{"compound": "ordered VTa0.5Nb0.5O4", "space_group": "Immm, #71", "method": "hybrid DFT (HSE06)", "largest spin moment on one atom [μB]": 1.638}
{"compound": "MoNbS2Se2", "space_group": "Pm, #6", "system": "neutral S-site vacancy (site 1 of 4), pure-element reservoirs, 24-atom supercell", "method": "hybrid DFT (HSE06)", "remark": "doubtful: it includes the strain energy of another functional's geometry", "formation energy [eV]": 3.55}
{"compound": "AlP3Si", "space_group": "Pnma, #62", "system": "(100) face, 11.7-Å-thick slab", "method": "hybrid DFT (HSE06)", "remark": "doubtful: the cells may differ in a second way, such as a distortion that only some of them made, so their differences needn't come from the stated change", "surface energy [J/m2]": 0.90}
{"compound": "Ba4PtP", "space_group": "C2/c", "system": "(001) surface, 9.5 Å film", "method": "DFT (r2SCAN)", "surface energy [J/m2]": 0.30}
{"compound": "Al4Ca3Sn2", "space_group": "P31m, #157", "system": "Mg substitutional on Sn, site fraction 1/6", "method": "DFT (r2SCAN)", "density of states within about 0.4 eV of the Fermi level [states/eV per atom]": 0.353}
{"compound": "Y2IrGe", "system": "(010) film, about 8 Å thick (on the ordered crystal's own axes), with Rh for the outermost Ir", "method": "DFT (PBEsol)", "mean distance to the nearest neighbour [Å]": 2.662, "height between the outermost atoms [Å]": 6.335, "distance from a replaced site to the nearest atom of the rest of the film [Å]": 2.468}
{"compound": "CdGa2O4", "space_group": "Ama2, #40", "system": "Cl substitutional on O (site 1 of 3), site fraction 1/24", "method": "DFT (r2SCAN)", "substitution energy [eV]": 2.11}
{"compound": "AuCaSr2", "space_group": "Pnma, #62", "system": "(010) face, 10.3-Å-thick slab", "method": "v2-sregTM", "work function [eV]": 2.66}
{"compound": "CoSbSc4", "space_group": "C2/c, #15", "system": "(010) face, 12.2-Å-thick slab", "method": "DFT (r2SCAN)", "mean distance to the nearest neighbour [Å]": 2.659, "distance between the film's outermost nuclei [Å]": 10.16, "shortest distance between two atoms [Å]": 2.542}
{"compound": "rutile O2Ti", "system": "Rh substitutional on Ti, site fraction 1/16", "method": "DFT (r2SCAN)", "net spin moment of the cell [μB]": 1, "largest spin moment on one atom [μB]": 0.538}
{"compound": "Ir3Ni", "space_group": "Pmmm", "system": "neutral Ni-on-Ir antisite (next to 10 Ir and 2 Ni), 32-atom cell", "method": "DFT (PBEsol)", "density of states within about 0.4 eV of the Fermi level [states/eV per atom]": 1.216}
{"compound": "tetragonal BiClO", "space_group": "P4/nmm, #129", "system": "two-dimensional (2D) nanosheet, 2-layer slab", "method": "rev-vdW-DF2", "electron affinity [eV]": 5.01}
{"compound": "BaSr2Zn", "space_group": "P4mm, #99", "method": "DFT (PBEsol)", "volume [Å³/atom]": 41.3}
{"compound": "MoTaW5", "space_group": "Fmm2, #42", "method": "DFT (PBEsol)", "density of states within about 0.4 eV of the Fermi level [states/eV per atom]": 0.454}
{"compound": "Al6Au3Sr2", "space_group": "P-62m, #189", "system": "(10-10) face, 6.9-Å-thick slab", "method": "hybrid DFT (HSE06)", "computed band gap [eV]": 0.00}
{"compound": "Sr3Sn2O7", "space_group": "Cmcm", "method": "DFT (r2SCAN)", "computed widest gap near the Fermi level [eV]": 3.144, "computed gap between filled and empty levels [eV]": 3.144}
{"compound": "Cr3Al4", "space_group": "I4/mmm", "method": "HSEsol", "computed band gap [eV]": 0.00}
{"compound": "O6SrTa2", "space_group": "C2/m, #12", "system": "(010) face, 3.9-Å-thick slab", "method": "hybrid DFT (HSE06)", "surface energy [J/m2]": 0.77}
{"compound": "CaMgO6Ti2", "space_group": "R3, #146", "system": "Cu substitutional on Mg, site fraction 1/4", "method": "DFT (LDA)", "remark": "doubtful: it includes the strain energy of another functional's geometry", "substitution energy [eV]": 4.91}
{"compound": "Na6FeS4", "space_group": "P63mc", "system": "Cu substituting for Fe, 1 in 4", "method": "DFT (PBEsol)", "lattice constant a [Å]": 8.842, "lattice constant c [Å]": 6.834, "mean distance from the doped site to its 4 nearest neighbours [Å]": 2.362, "change in volume per atom [%]": -0.128}
{"compound": "Ir2O7Sc2", "space_group": "Fd-3m, #227", "system": "neutral O interstitial, cell size N_atoms = 44", "method": "DFT (PBEsol)", "density of states within about 0.4 eV of the Fermi level [states/eV per atom]": 0.378}
{"compound": "SrHfP2", "space_group": "R3m", "system": "(11-20) surface, 5.7 Å film", "method": "HISS", "computed band gap [eV]": 0.86}
{"compound": "AgGa2Al5", "space_group": "C2/m", "system": "Pt substituting for Ag, 1 in 4", "method": "optB88-vdW", "density of states within about 0.4 eV of the Fermi level [states/eV per atom]": 0.351}
{"compound": "AlHO3Sr2", "space_group": "I4mm, #107", "system": "Cd substitutional on Al, site fraction 1/9", "method": "DFT (PBEsol)", "computed widest gap near the Fermi level [eV]": 3.841, "computed gap between filled and empty levels [eV]": 0.000}